Computed values

crystal; system; method; remark; critical defect concentration for a 10% drop in κL at 300 K [cm⁻³]; critical defect concentration for a 50% drop in κL at 300 K [cm⁻³]
3C-SiC; zinc atom occupying a silicon lattice site, charge q = 0, 2S = 2; PBEsol (partly with r²SCAN force constants) + T-matrix and Boltzmann transport; "the same calculation in r2SCAN missed its lab check; leaves out scattering by the defect's spin or reorientation; may not be converged in the phonon mesh; rough, as its spin state depends on the k-points"; 1.6e+18; 4.2e+19